First-principles data

[DFT (LDA)] WSSe/MoSe2 heterobilayer with AbA CaC stacking (WSSe on top, S-W-Se from bottom to top), stacking listed bottom to top, anions in uppercase, layers strained to a common in-plane lattice constant (remark: not checked against measurements): computed E_gap = 1.1 eV
[HSE06 on r²SCAN+rVV10 geometries] 3-layer stack of GaS in AbbA BaaB AbbA stacking, stacking written from the bottom layer up, anion sites capitalized (remark: not checked against measurements): computed E_gap = 2.6 eV
[optB86b-vdW] a 4-layer stack of InSe in AbbA CaaC AccA CbbC stacking, sites lettered from the bottom, anions in capitals (remark: not checked against measurements): computed E_gap = 0.7 eV
[DFT-PBEsol] polar orthorhombic (Pca21) ZrO2 with Ce on 6.25% of the cation sites, in-plane cell vectors of the polar phase's (001) plane scaled by +1% biaxial strain, own orientation of lowest energy, one special quasi-random Zr30Ce2O64 cell (remark: not checked against measurements): computed E_gap (counting any defect levels) = 2.1 eV
[r²SCAN+rVV10] scandium-doped ZrO2, antipolar orthorhombic phase (Pbca), 6.25% of cation sites doped, 1.56% of oxygen sites vacant as compensation, in-plane cell vectors of the polar phase's (001) plane scaled by +1% biaxial strain, own orientation of lowest energy, one special quasi-random Zr30Sc2O63 cell (remark: not checked against measurements): computed E_gap (counting any defect levels) = 3.9 eV
[HSE06 on r²SCAN+rVV10 geometries] Mg/Si co-substituted wurtzite AlN with cation-site fractions of 8.33% Mg and 8.33% Si, (0001) film, biaxial strain ε = -2%, one quasi-random cation arrangement in an Al40Mg4Si4N48 cell (remark: this method missed its lab check): computed E_gap (counting any defect levels) = 5.2 eV
[DFT-PBEsol] m-phase Hf0.5Zr0.5O2 (P21/c) containing yttrium at 12.5% and tantalum at 12.5% of all cations, fully relaxed Hf12Zr12Y4Ta4O64 supercell, one special quasi-random structure (remark: not checked against measurements): computed E_gap (counting any defect levels) = 3.4 eV
[r²SCAN+rVV10] wurtzite-type AlN with lanthanum substituted on 8.33% of the cation sites, (0001) film, biaxial strain ε = -2%, one quasi-random cation arrangement in an Al44La4N48 cell (remark: the same calculation in HSE06 missed its lab check): computed E_gap (counting any defect levels) = 3.4 eV
[DFT-PBEsol] vacancy-compensated Gd-doped Pca2₁ Hf0.5Zr0.5O2, Gd on 6.25% of cation sites and vacancies on 1.56% of O sites, (001) film, biaxial strain ε = +3%, one quasi-random cation arrangement in a Hf15Zr15Gd2O63 cell (remark: not checked against measurements; 4f levels left out): computed E_gap (counting any defect levels) = 3.4 eV
[HSE06 on r²SCAN+rVV10 geometries] w-GaN:(Be,O) with Be substituting 2.08% of cations and O substituting 2.08% of anions, cell relaxed to zero stress, single Ga47BeN47O SQS, all units switched together via the layered hexagonal phase: computed E_gap (at the transition state) = 2.7 eV
[HSE06 on r²SCAN+rVV10 geometries] nonpolar orthorhombic Pbcn HfO2 co-doped with 6.25% La on the cation sublattice and 3.12% F on the anion sublattice, fully relaxed Hf30La2O62F2 supercell, one special quasi-random structure (remark: not checked against measurements): computed E_gap (counting any defect levels) = 6.5 eV
[DFT-HSE06] La–Gd co-doped polar o-phase ZrO2 (Pca2_1) with La on 6.25% and Gd on 6.25% of cation sites, compensated by vacancies on 3.12% of O sites, fully relaxed Zr28La2Gd2O62 supercell, one special quasi-random structure (remark: not checked against measurements; the polar phase is strongly distorted; 4f levels left out): computed E_gap (counting any defect levels) = 5.2 eV
[r²SCAN+rVV10] Hf0.5Zr0.5O2 (Pbcn, SG 60) with titanium at 6.25% of cation sites, in-plane cell vectors of the polar phase's (111) plane scaled by +3% biaxial strain, own orientation of lowest energy, one special quasi-random Hf15Zr15Ti2O64 cell (remark: not checked against measurements): computed E_gap (counting any defect levels) = 3.8 eV
[HSE06 on r²SCAN+rVV10 geometries] monoclinic (P21/c) ZrO2 with Er on 18.8% of the cation sites and compensating vacancies on 4.69% of the O sites, stress-free, one quasi-random Zr26Er6O61 cell (remark: not checked against measurements; 4f levels left out): computed E_gap (counting any defect levels) = 5.1 eV
[DFT-r2SCAN] vacancy-compensated Y-doped Pca2₁ HfO2, Y on 18.8% of cation sites and vacancies on 4.69% of O sites, fully relaxed Hf26Y6O61 supercell, one special quasi-random structure (remark: not checked against measurements; the polar phase is strongly distorted): computed E_gap (counting any defect levels) = 4.4 eV
[HSE06 on r²SCAN+rVV10 geometries] (100) 180° DW in polar Pca21-phase HfO2, wall preserving the tetragonal pattern but offsetting the polar layers by half a cell, Δa/a = -1.5% and Δb/b = 0% at right angles to the polar axis (remark: not checked against measurements): computed E_gap (of a single domain, on the supercell's k-mesh) = 6.1 eV, computed E_gap (with the walls, on the supercell's k-mesh) = 6.0 eV, valence band maximum referenced to the monodomain VBM = 0.06 eV, CBM shift with respect to the single domain = -0.03 eV
[HSE06 on r²SCAN+rVV10 geometries] wurtzite GaN with germanium substituted on 12.5% of cation sites and a compensating cation-vacancy concentration of 4.17% of cation sites, fully relaxed Ga40Ge6N48 supercell, one special quasi-random structure (remark: this method missed its lab check): computed E_gap (counting any defect levels) = 2.2 eV
[HSE06 on r²SCAN+rVV10 geometries] zinc blende AlN with compensating vacancies on 2.08% of the cation sites and compensating vacancies on 2.08% of the N sites, stress-free, Al47N47 cell (remark: this method missed its lab check): computed E_gap (counting any defect levels) = 1.3 eV
[r²SCAN+rVV10] 3R-stacked bilayer MoSe2 (AbA BcB), ε_xx = ε_yy = -4%, atomic planes listed from the bottom, A/B/C for anions and a/b/c for cations (remark: not checked against measurements): computed E_gap = 1.3 eV
[HSE06 on r²SCAN+rVV10 geometries] antipolar orthorhombic (Pbca) Hf0.5Zr0.5O2 with Gd on 18.8% of the cation sites and compensating vacancies on 4.69% of the O sites, stress-free, one quasi-random Hf13Zr13Gd6O61 cell (remark: not checked against measurements; the antipolar phase is strongly distorted; a more distorted form of the stress-free antipolar phase is lower; 4f levels left out): computed E_gap (counting any defect levels) = 5.4 eV
[DFT (LDA)] rutile polymorph of TiO2, C2/m film in (111) orientation, strained -1% along both in-plane directions (remark: not checked against measurements): computed E_gap = 1.8 eV
[DFT-HSE06] wurtzite-type Ga0.75Sc0.25N with aluminum substituted on 25% of the cation sites, fully relaxed Ga24Sc12Al12N48 supercell, one special quasi-random structure (remark: this method missed its lab check): computed E_gap (counting any defect levels) = 4.1 eV
[HSE06 on r²SCAN+rVV10 geometries] wurtzite Al0.67Sc0.33N with Ca on 2.08% of the cation sites and O on 2.08% of the anion sites, stress-free, one quasi-random Al31Sc16CaN47O cell (remark: this method missed its lab check): computed E_gap (counting any defect levels) = 4.6 eV
[r²SCAN+rVV10] the 180° domain wall on (110) in polar orthorhombic (Pca21) Hf0.5Zr0.5O2, with the tetragonal pattern kept and the polar layers in register, cations ordered in planes that alternate along b (remark: not checked against measurements): computed E_gap (of a single domain, on the supercell's k-mesh) = 4.6 eV, computed E_gap (with the walls, on the supercell's k-mesh) = 4.5 eV, valence band maximum referenced to the monodomain VBM = 0.04 eV, CBM shift with respect to the single domain = 0.00 eV
[HSE06 on r²SCAN+rVV10 geometries] polar orthorhombic (Pca21) HfO2 with Sc on 6.25% of the cation sites and Nb on 6.25% of the cation sites, fully relaxed Hf28Sc2Nb2O64 supercell, one special quasi-random structure (remark: not checked against measurements): computed E_gap (counting any defect levels) = 4.7 eV
[HSE06 on r²SCAN+rVV10 geometries] t-phase HfO2 (space group P42/nmc) with 25 cation% Sn, fully relaxed Hf24Sn8O64 supercell, one special quasi-random structure (remark: not checked against measurements; the tetragonal cell is distorted, and is tetragonal only on average): computed E_gap (counting any defect levels) = 5.3 eV
[HSE06 on r²SCAN+rVV10 geometries] tetragonal (P42/nmc) Hf0.5Zr0.5O2 with Er on 12.5% of the cation sites and compensating vacancies on 3.12% of the O sites, stress-free, one quasi-random Hf14Zr14Er4O62 cell (remark: not checked against measurements; 4f levels left out): computed E_gap (counting any defect levels) = 5.6 eV
[HSE06 on r²SCAN+rVV10 geometries] monoclinic Hf0.5Zr0.5O2 (P21/c), in-plane cell vectors of the polar phase's (001) plane scaled by +1% biaxial strain, own orientation of lowest energy, one special quasi-random Hf16Zr16O64 cell (remark: not checked against measurements): computed E_gap = 5.4 eV
[HSE06 on r²SCAN+rVV10 geometries] polar orthorhombic (Pca21) ZrO2 with Ti on 12.5% of the cation sites, (111) film, biaxial strain ε = -2%, one quasi-random cation arrangement in a Zr28Ti4O64 cell (remark: not checked against measurements): computed E_gap (counting any defect levels) = 4.7 eV
[HSE06 on r²SCAN+rVV10 geometries] layered hexagonal (held flat) AlN with Sc on 41.7% of the cation sites, clamped to the wurtzite phase's (0001) plane at -1% biaxial strain, one quasi-random Al28Sc20N48 cell (remark: this method missed its lab check): computed E_gap (counting any defect levels) = 2.3 eV
[DD-PBE0 on r²SCAN+rVV10 geometries] Sc-doped rutile TiO2 with 2 Sc replacing Ti and 1 O vacancy per 8 formula units, lowest-energy configuration found, (110) film under -2% biaxial strain, space group Imm2 (remark: not checked against measurements; for one orientation of the dopants): computed E_gap = 4.1 eV
[r²SCAN+rVV10] charge-compensated Lu-doped tetragonal ZrO2 (P42/nmc) with Lu on 6.25% of cation sites and vacancies on 1.56% of O sites, in-plane cell vectors of the polar phase's (001) plane scaled by 0% biaxial strain, own orientation of lowest energy, one special quasi-random Zr30Lu2O63 cell (remark: not checked against measurements): computed E_gap (counting any defect levels) = 4.3 eV